| compound | symmetry | theory | remark | ΔH$_{mix}$ relative to VSe$_{2}$ (P$\bar{3}$m1) and VS$_{2}$ (P$\bar{3}$m1) [meV/atom] |
|---|---|---|---|---|
| monoclinic V$_{4}$Se$_{3}$S$_{5}$ | Cm | r2SCAN+D3(BJ) | doubtful: it includes the strain energy of another functional's geometry | -0.190 |